r²SCAN run on tetragonal perovskite barium metatitanate, N-on-O substitution, 2c Wyckoff site, 2 Ti neighbors, mean distance 1.99 Å (remark: the perfect host is probably unstable at 0 K; the spin is unsure) finished: m_loc(N), q = +2, PAW-sphere projection = 0.47 μB, m_loc(N), q = 0, PAW-sphere projection = 0.54 μB
r²SCAN run on wurtzite BeO (P63mc), N on O's site (remark: the spin is unsure) finished: m_loc(N), q = +4, PAW-sphere projection = 0.49 μB, m_loc(N), q = +3, PAW-sphere projection = 1.00 μB, m_loc(N), q = +2, PAW-sphere projection = 0.57 μB, m_loc(N), q = +1, PAW-sphere projection = 1.05 μB, m_loc(N), q = 0, PAW-sphere projection = 0.50 μB
r²SCAN run on rhombohedral lithium metaniobate (R3c), interstitial N (remark: the spin is unsure; a lower state may be missing; this charge state isn't settled) finished: m_loc(N), q = +2, PAW-sphere projection = 0.52 μB, m_loc(N), q = 0, PAW-sphere projection = 0.42 μB
r²SCAN run on corundum-type gallium sesquioxide, N-on-O substitution (remark: this charge state isn't settled) finished: m_loc(N), q = 0, PAW-sphere projection = 0.54 μB